DFT results

W5Ge (P4/nmm), (001) surface by r2SCAN => work function 4.5 eV
W5Si6 (I4/mmm), (110) surface by r2SCAN => work function 4.5 eV
tetragonal Ir4TaSb (001) (I4/mmm, #139) by r2SCAN => work function 4.2 eV
V2W (I4/mmm), (103) surface by r2SCAN => work function 4.9 eV
cubic CuBaSi (110) (P2_13, #198) by r2SCAN => work function 2.0 eV
rhombohedral La3Ge2 (10-11) (R-3, #148) by PBEsol => work function 2.9 eV
monoclinic Sc8Rb3S12 (101) (C2/m, #12) by r²SCAN+rVV10 => work function 2.8 eV
NbW3Mo2 (Imma), (332) surface by r2SCAN => work function 4.1 eV
inverse perovskite InSc3N (110) by r2SCAN => work function 2.8 eV
tetragonal V5B6 (116) (I4_1/amd, #141) by r2SCAN => work function 4.6 eV
tetragonal Ra2P (001) (I-42d, #122) by r²SCAN+D4 => work function 2.3 eV
hexagonal Ni5MnGe3 (10-12) (P6_3/mcm, #193) by r2SCAN => work function 4.4 eV